AgAu2In (space group P4/mmm) by DFT (PBEsol) (remark: without LO-TO splitting) => highest zone-center phonon frequency 148 cm⁻¹
YZnAsO (space group No. 129) by DFT (r2SCAN) (remark: without LO-TO splitting) => highest zone-center phonon frequency 507 cm⁻¹
ZrW₂S₅Se (space group No. 8), at a pressure of 6 GPa by r²SCAN+rVV10 (remark: without LO-TO splitting) => highest zone-center phonon frequency 443 cm⁻¹
TiPt₂Se₄Te₂ (space group No. 164) by r²SCAN+D3(BJ) (remark: without LO-TO splitting) => highest zone-center phonon frequency 278 cm⁻¹